formula & symmetry & system & theory & remark & result \\
\hline
polar orthorhombic (Pca21) Hf$_{0.5}$Zr$_{0.5}$O$_2$ & - & (001) film at +2% biaxial strain, one quasi-random Hf16Zr16O64 cell & r2SCAN+rVV10 & - & effective coordination number of hafnium 6.7; mean bond distance of Hf to its bonded neighbours 2.145 Å; effective coordination number of zirconium 6.6; mean bond distance of Zr to its bonded neighbours 2.158 Å; effective coordination number of oxygen 3.4; mean bond distance of O to its bonded neighbours 2.151 Å \\
F on O's site in amorphous Ga-Zn oxide (Ga:Zn = 1:5) & - & at an O site originally bonded to Ga at 1.87 Å, Zn at 2.02 Å, Zn at 2.03 Å, Zn at 2.12 Å & r²SCAN & a learned potential made the glass; not checked against measurements; one site in one model & energy of the oxygen vacancy filling reaction with half a molecule of F$_2$ (defect charge 0 unfilled and +1 filled, Fermi level at the conduction band minimum, negative if favoured) -4.73 eV; energy of the oxygen vacancy filling reaction with half a molecule of F$_2$ (defect charge +2 unfilled and +1 filled, Fermi level at the conduction band minimum, negative if favoured) -4.36 eV \\
Y-doped wurtzite GaN with Y on 16.7% of cation sites & - & (0001) film at +3% biaxial strain, one quasi-random Ga40Y8N48 cell & PBEsol & not checked against measurements & longitudinal bulk acoustic wave velocity along the c axis, open circuit 6.74 km/s \\
Cu & Fm-3m & Fe on Cu's site & PBEsol & - & solute local moment 2.5 μ_B; total magnetization change on defect formation 2.7 μ_B \\